Computed values

rev-vdW-DF2 gives r-BN in R3m (-1% uniaxial strain along [11-20]) (remark: doubtful) a lattice thermal conductivity along the c axis at 300 K of 6.473 W/(m K). As measured, unstrained BN (hexagonal (α-BN), P63/mmc) has a thermal conductivity of 2.9 W/(m K) (along c).
r2SCAN predicts that CdHgTe2 in P-4m2 (remark: doubtful) has a lattice thermal conductivity along the c axis at 300 K of 1.263 W/(m K).
r2SCAN gives LaYO2Te in I4mm (remark: doubtful) a lattice thermal conductivity along the c axis at 300 K of 3.051 W/(m K).
PBEsol gives In3Ga2As4Sb in R3m (remark: doubtful) a lattice thermal conductivity along the c axis at 300 K of 4.286 W/(m K).
r2SCAN gives ilmenite-type ZnSiO3 in R-3 (remark: doubtful) a lattice thermal conductivity along the c axis at 300 K of 8.862 W/(m K).
r2SCAN predicts that In3Al2SbAs4 in R3m (remark: doubtful: two programs disagree under PBEsol) has a lattice thermal conductivity along the c axis at 300 K of 5.580 W/(m K).
PBEsol predicts that HP3-SiS2 (remark: doubtful: two programs disagree under PBEsol) has a lattice thermal conductivity along the c axis at 300 K of 12.45 W/(m K).
PBEsol predicts that MgHg3S4 in I-42m (remark: doubtful) has a lattice thermal conductivity along the c axis at 300 K of 1.000 W/(m K).
PBEsol gives MgGa2SiSb4 in I-42m (remark: doubtful: two programs disagree under PBEsol) a lattice thermal conductivity along the c axis at 300 K of 10.19 W/(m K).
r2SCAN predicts that Al7PAs4Sb2 in R3m (remark: doubtful) has a lattice thermal conductivity along the c axis at 300 K of 21.08 W/(m K).
PBEsol gives anatase-type SnO2 in I41/amd (remark: doubtful: two programs disagree under PBEsol) a lattice thermal conductivity along the c axis at 300 K of 14.08 W/(m K) and a mean lattice thermal conductivity at 300 K with a single isotope of each element of 19.56 W/(m K). When SnO2 (tetragonal, P42/mnm) is measured, the thermal conductivity is 51.4 W/(m K) (single crystal, along c, 298 K, laser flash).
PBEsol predicts that GeSi5 in P3m1 (at 1.5 GPa) (remark: doubtful: two programs disagree under PBEsol) has a lattice thermal conductivity along the c axis at 300 K of 46.91 W/(m K).
r2SCAN gives Ga4SnSb2Te in I-42m (remark: doubtful) a lattice thermal conductivity along the c axis at 300 K of 12.80 W/(m K).
PBEsol gives In5Ga2As3P4 in R3m (remark: doubtful) a lattice thermal conductivity along the c axis at 300 K of 12.93 W/(m K).
PBEsol gives wurtzite GaP in P63mc (remark: doubtful: two programs disagree under PBEsol) a lattice thermal conductivity along the c axis at 300 K of 103.8 W/(m K). Measurements on GaP (F-43m) find a thermal conductivity of 79.5 W/(m K) (298 K).
r2SCAN gives GeSi3 in P-4m2 (+1.5% biaxial strain in the (001) plane) (remark: doubtful: two programs disagree under PBEsol) a lattice thermal conductivity along the c axis at 300 K of 66.41 W/(m K). When Si0.75Ge0.25 (alloy, amorphous) is measured, the thermal conductivity is 0.76 W/(m K) (298 K, sputtered film, out-of-plane).
r2SCAN predicts that ZnGeO3 in R32 (remark: doubtful) has a lattice thermal conductivity along the c axis at 300 K of 9.689 W/(m K).
r2SCAN predicts that Cd3Mg3S2Se4 in P3m1 (remark: doubtful) has a lattice thermal conductivity along the c axis at 300 K of 4.615 W/(m K).
PBEsol gives Ti2Sn3C5 in P3m1 (remark: doubtful) a lattice thermal conductivity along the c axis at 300 K of 21.64 W/(m K).
r2SCAN gives LuGe2TaO8 in I-4 (remark: doubtful: two programs disagree under PBEsol) a lattice thermal conductivity along the c axis at 300 K of 6.252 W/(m K).
r2SCAN predicts that Ag2ZnGeTe4 in I-4 (remark: doubtful) has a lattice thermal conductivity along the c axis at 300 K of 1.555 W/(m K).
PBEsol predicts that LiBeAs in P63/mmc (remark: doubtful) has a lattice thermal conductivity along the c axis at 300 K of 1.553 W/(m K).
r2SCAN gives In2PAs in R-3m (remark: doubtful) a lattice thermal conductivity along the c axis at 300 K of 15.51 W/(m K).
r2SCAN gives BaMgAsF in P4/nmm (remark: doubtful) a lattice thermal conductivity along the c axis at 300 K of 2.786 W/(m K).